DFT-r2SCAN gives MgMoRu<sub>2</sub> in P4/mmm a shear modulus of 93.0 GPa, a Young's modulus of 239 GPa, a Poisson ratio of 0.28, a density of 9.04 g/cm³, a hydrostatic bulk modulus of 180 GPa and a universal anisotropy index of 0.23.
DFT-r2SCAN gives ILaN<sub>2</sub>Pu in P2<sub>1</sub>/m an electrons per atom (filled shells, Pu 5f) of 5.0, a band centre from the valence band top (filled shells, Pu 5f) of -1.31 eV, an electrons per atom (filled shells, N 2p) of 3.7, a band centre from the valence band top (filled shells, N 2p) of -2.39 eV, an electrons per atom (filled shells, I 5p) of 5.3 and a band centre from the valence band top (filled shells, I 5p) of -3.66 eV.